Simulation summary

Q: What does r²SCAN give for Pd3Cd in I4/mmm?
A: The shear modulus is 46 GPa and the Young's modulus is 124 GPa.